Calculated properties

r2SCAN+rVV10 predicts that B2H6 adsorbed on Si0.5Ge0.5(100) with OH on the Si and H on the Ge of each dimer, on alternate sides of the row (intact molecule, surface coverage 0.82 nm^-2) (remark: one random arrangement of the alloy) has a shortest nonbonded distance from B of the adsorbed species to H of the substrate surface of 2.48 Å and a largest Δr(B–H) upon adsorption of 0.004 Å.